DFT results

MGGAC gives the neutral O vacancy (site 1 of 3) in BaGeAs₂O₈ [C2/m] (periodic cell with 36 atoms) a calculated largest eigenvalue gap in the neighborhood of the Fermi level of 3.461 eV and a calculated HOMO-LUMO gap of 3.461 eV.
PET-OMAD-S (machine-learned potential) predicts that a neutral Bi-on-Y antisite defect (site 1 of 2) in Y₈Sn₅Bi [I-4] (28-atom supercell, elemental reference states) has an energy of formation of 1.66 eV.
r2SCAN+SOC gives the neutral Zn vacancy (site 1 of 3) in Sr₂Zn₄AlGe₃ [P-4m2] (periodic cell with 30 atoms) a near-Fermi-level density of states (DOS, window half-width ≈ 0.4 eV) of 0.266 states/eV per atom.
LDA predicts that the neutral Pd vacancy (site 1 of 3) in Yb₃Pd₄ [R-3] (periodic cell with 28 atoms) has a near-Fermi-level density of states (DOS, window half-width ≈ 0.4 eV) of 0.389 states/eV per atom.
PET-MAD-S 1.6 (machine-learned potential) gives SiC₃N₄ [Pm] a cell volume per atom of 7.4 Å³/atom.
HSE06 gives AlSiO₃ [P-31m] a cell volume per atom of 10.7 Å³/atom.
r²SCAN predicts that SnSi₆C₇ [R3] has a lattice constant a of 8.322 Å and a c lattice constant of 7.711 Å.
GGA-PBEsol gives a Ni-on-Ru substitution (next to 6 Ru and 8 Ti) in ScTi₂Ru₃ [P4/mmm] (site fraction 1/12) a near-Fermi-level density of states (DOS, window half-width ≈ 0.4 eV) of 0.382 states/eV per atom.
MACE-MPA-0 (machine-learned potential) gives the neutral P vacancy in La₄NP₂Bi [Cmcm] (32-atom supercell, elemental reference states) an energy of formation of 3.13 eV.
LDA gives Ba₂Sr₃SnS₆ [C2] (remark: doubtful: it includes the strain energy of another functional's geometry) a ΔE_mix vs. C2/m Ba₅SnS₆ and C2/m Sr₅SnS₆ of 12.91 meV atom⁻¹.
SOGGA gives Sc₆Sn₂Si [P-62m] (remark: doubtful: it includes the strain energy of another functional's geometry) an enthalpy of formation of -0.66 eV atom⁻¹.
DD-r2SCANH gives KNa3H4S4 [P1] a strong-absorption edge at α = 10 × 10⁴ cm⁻¹ of 6.877 eV, a R(589 nm) of 4.789 %, a refractive index at 589 nm of 1.560, a k (589 nm) of 0.000, a refractive index at 193 nm of 1.875 and a k (193 nm) of 0.129.
HSE06 gives Fe4TiSi3 [P4/mmm] a calculated largest eigenvalue gap in the neighborhood of the Fermi level of 1.140 eV and a calculated HOMO-LUMO gap of 1.140 eV.
HSE06 predicts that BaMg6Ag4 [P-6m2] (remark: doubtful: it includes the strain energy of another functional's geometry) has an enthalpy of formation of -0.18 eV atom⁻¹.
r²SCAN gives F substituting for O in CdO [Fm-3m] (1 in 16) an energy of substitution of -1.14 eV.
r²SCAN gives the CeRuSn(001) surface [C2/m] (film thickness 19.2 Å) an E_surf of 1.22 J m-2.